formula & system & theory & remark & result \\
\hline
α-cristobalite SiO2(101) with 4.9 single silanols per nm² & reaction O-Ru(C5H5)* + H2 → O-RuH* + CpH (co-reactant's ligand exchange; following O-H* + RuCp2 → O-Ru(C5H5)* + CpH; the grafted Ru is bonded to one O and one OH of the surface), 1.63 nm² cell & transition-state theory on ωB97M-V//r2SCAN+rVV10 & r2SCAN+rVV10 missed its lab check on barriers; a spin crossing wasn't calculated; the products lie above the transition state & log₁₀ of the rate of crossing the barrier from the gas, per free site, in s⁻¹, at p = 1 Torr and T = 100 °C -14.0; log₁₀ of the rate of crossing the barrier from the gas, per free site, in s⁻¹, at p = 1 Torr and T = 200 °C -10.4; log₁₀ of the rate of crossing the barrier from the gas, per free site, in s⁻¹, at p = 1 Torr and T = 300 °C -8.0; log₁₀ of the rate of crossing the barrier from the gas, per free site, in s⁻¹, at p = 1 Torr and T = 400 °C -6.3; log10[k(100 °C)/s⁻¹], starting from the adsorbed state -8.8; log10[k(200 °C)/s⁻¹], starting from the adsorbed state -4.3 \\
2×1-reconstructed Si(100) with each dimer atom terminated by one H & reaction Si-H* + Si(nPr)Cl3 → Si-Si(nPr)Cl2* + HCl (ligand exchange on a hydrogen-ended surface), 1.18 nm² cell & transition-state theory on RPBE//r2SCAN+rVV10 & not checked against measurements; another reaction may be faster & log₁₀ of the rate of crossing the barrier from the gas, per free site, in s⁻¹, at p = 1 Torr and T = 100 °C -37.0; log₁₀ of the rate of crossing the barrier from the gas, per free site, in s⁻¹, at p = 1 Torr and T = 200 °C -29.1; log₁₀ of the rate of crossing the barrier from the gas, per free site, in s⁻¹, at p = 1 Torr and T = 300 °C -24.0; log₁₀ of the rate of crossing the barrier from the gas, per free site, in s⁻¹, at p = 1 Torr and T = 400 °C -20.4 \\
Si(110) surface with its remaining dangling bonds terminated by H & reaction Ge2H6(g) → GeH3* + GeH3* (dissociative adsorption) at two bonded surface atoms (bare Ge and bare Ge), 1.25 nm² cell & transition-state theory on rev-vdW-DF2//r2SCAN+rVV10 & r2SCAN+rVV10 missed its lab check on barriers & log₁₀ of the rate of crossing the barrier from the gas, per free site, in s⁻¹, at p = 1 Torr and T = 400 °C -1.1; log₁₀ of the rate of crossing the barrier from the gas, per free site, in s⁻¹, at p = 1 Torr and T = 600 °C -0.4; log₁₀ of the rate of crossing the barrier from the gas, per free site, in s⁻¹, at p = 1 Torr and T = 800 °C 0.0; log₁₀ of the rate of crossing the barrier from the gas, per free site, in s⁻¹, at p = 1 Torr and T = 1000 °C 0.4; log10[k(400 °C)/s⁻¹], starting from the adsorbed state 7.2; log10[k(600 °C)/s⁻¹], starting from the adsorbed state 8.4 \\